Computed values

Ti2GeC MAX phase | HSE06 | wavenumber of the lowest-lying optical phonon at the Brillouin zone centre (negative if imaginary) 98.97 cm⁻¹
ZrCuAl [P63/mmc, No. 194] | LDA | wavenumber of the lowest-lying optical phonon at the Brillouin zone centre (negative if imaginary) -118.4 cm⁻¹
Mn6GaSn2Si3 [Cmmm] | MACE-MPA-0 (machine-learned potential) | wavenumber of the lowest-lying optical phonon at the Brillouin zone centre (negative if imaginary) 62.48 cm⁻¹
scandium dioxide (ScO2) [C2/m, No. 12], +3% uniaxial strain along [100], other dimensions held | HSE06 | wavenumber of the lowest-lying optical phonon at the Brillouin zone centre (negative if imaginary) 199.0 cm⁻¹
Cs4Cu4Te3Se [Cm, No. 8], -1.5% uniaxial strain along [100] | r2SCAN | wavenumber of the lowest-lying optical phonon at the Brillouin zone centre (negative if imaginary) 14.97 cm⁻¹ | mean electronic dielectric constant ε_∞ 4.237 | long-wavelength index of refraction (isotropic average) 2.058
Ca2SeTe [P-6m2] | HSE06 | wavenumber of the lowest-lying optical phonon at the Brillouin zone centre (negative if imaginary) 68.32 cm⁻¹
Ga3AlPAs3 [Pmm2, No. 25], +1.5% uniaxial strain along [010] | PBEsol | wavenumber of the lowest-lying optical phonon at the Brillouin zone centre (negative if imaginary) 67.23 cm⁻¹
Fr2ZnCdI6 [P-3m1, No. 164], on the lattice of Fr2MgZnI6 | PBEsol | wavenumber of the lowest-lying optical phonon at the Brillouin zone centre (negative if imaginary) 23.50 cm⁻¹ | mean electronic dielectric constant ε_∞ 4.511 | long-wavelength index of refraction (isotropic average) 2.124 | optical anisotropy Δn (n_e − n_o) 0.042